ordered MgTe0.5Se0.5 [R3m, rhombohedral] by strained cells' levels (r2SCAN, without spin-orbit coupling) => valence-band deformation potential 3.5 eV
CdSbP [C2] by strained cells' levels (r2SCAN, without spin-orbit coupling) => valence-band deformation potential 1.4 eV
Na2SiO3 [Cmc21] by strained cells' levels (r2SCAN, without spin-orbit coupling) => valence-band deformation potential 2.1 eV
AgMg2GaSe4 [Pmn2_1, orthorhombic], temperature: 900, bands: hse06, carriers: holes, doping: 19 by strained cells' levels (r2SCAN, without spin-orbit coupling) => valence-band deformation potential 1.4 eV
Na2AuAs [Cmcm] by strained cells' levels (r2SCAN, without spin-orbit coupling) => valence-band deformation potential 4.1 eV
LuZnGaO4 [P2/m, monoclinic], temperature: 600, bands: hse06, carriers: holes, doping: 19 by strained cells' levels (r2SCAN, without spin-orbit coupling) => valence-band deformation potential 1.5 eV
AgCd2GaSe2S2 [Cm, monoclinic] by strained cells' levels (r2SCAN, without spin-orbit coupling) => valence-band deformation potential 2.2 eV
ZnInSbTe [R3m] by strained cells' levels (r2SCAN, without spin-orbit coupling) => valence-band deformation potential 3.2 eV
Cu2BeGeTe4 [I-4, tetragonal] by strained cells' levels (r2SCAN, without spin-orbit coupling) => valence-band deformation potential 2.2 eV
Mg(OH)F (magnesium hydroxyfluoride) [Pnma, orthorhombic] by strained cells' levels (r2SCAN, without spin-orbit coupling) => valence-band deformation potential 1.6 eV
Cu2InGaS4 [I-42m, tetragonal] by strained cells' levels (r2SCAN, without spin-orbit coupling) => valence-band deformation potential 1.5 eV
Hg3BeTe4 [P-43m, cubic] by strained cells' levels (r2SCAN, without spin-orbit coupling) => valence-band deformation potential 2.4 eV